First-principles data

LDA run on cubic MgYCu₄ (F4̄3m) finished: electronic density of states near the Fermi level (within about 0.2 eV) = 0.453 states/eV per atom
optPBE-vdW run on rhombohedral Hf₂V₃Co (R3̄m), uniaxial strain ε = -2% along [112̄0] finished: electronic density of states near the Fermi level (within about 0.2 eV) = 0.879 states/eV per atom, strain-induced change in total energy = 2.736 meV per atom, uniaxial stress (tension positive) = -2.624 GPa
r²SCAN run on LaAuAs (P63/mmc), on the lattice of LaPdAs finished: electronic density of states near the Fermi level (within about 0.2 eV) = 0.877 states/eV per atom
HSE12s run on orthorhombic ZrCuInAl (Pmmm) finished: electronic density of states near the Fermi level (within about 0.2 eV) = 0.280 states/eV per atom, average vF = 6.992 10⁵ m/s